{"formula": "LaRuGe(100) slab", "sg": "P4/nmm", "case": "film thickness 17.2 Å", "xc": "HISS", "work function [eV]": 3.26}
{"formula": "MoPd₄(10-11) slab", "sg": "R-3m", "case": "film thickness 7.1 Å", "xc": "HSE06 hybrid DFT", "work function [eV]": 4.80}
{"formula": "Mg₃Ni₂In₂(0001) slab", "sg": "R-3m", "case": "film thickness 13.9 Å", "xc": "BEEF-vdW", "work function [eV]": 3.02}
{"formula": "Y₄CoPd(001) slab", "sg": "C2/c", "case": "film thickness 10.2 Å", "xc": "DFT (PBEsol)", "work function [eV]": 3.03}
{"formula": "TiTaO₄(010) slab", "sg": "P2/c", "case": "film thickness 16.9 Å", "xc": "DFT (PBEsol)", "work function [eV]": 4.10}
{"formula": "Sc₂As(101) slab", "sg": "P4/nmm", "case": "film thickness 13.9 Å", "xc": "r2SCAN+SOC", "work function [eV]": 3.06}
{"formula": "TaTi2SiC4", "sg": "P3m1", "case": "(11-20) surface, 6.5 Å film", "xc": "r2SCAN meta-GGA", "work function [eV]": 3.61}
{"formula": "Y2Rh2Zn", "sg": "C2/c", "case": "(010) surface, 5.3 Å film", "xc": "r2SCAN+SOC", "work function [eV]": 3.16}
{"formula": "V₂MoMn", "case": "(110) surface slab, roughly 8 Å in thickness, outermost Mn sites occupied by Co", "xc": "HSE06 hybrid DFT", "work function [eV]": 4.65}
{"formula": "Hf₄Se(100) slab", "sg": "I-42d", "case": "film thickness 16.5 Å", "xc": "DFT (PBEsol)", "work function [eV]": 3.28}
{"formula": "Pb₆S₅(110) slab", "sg": "C2/m", "case": "film thickness 17.6 Å", "xc": "DFT (PBEsol)", "work function [eV]": 3.24}
{"formula": "Sc₆Sb₅Te(010) slab", "sg": "C2/m", "case": "film thickness 12.3 Å", "xc": "r2SCAN meta-GGA", "work function [eV]": 4.07}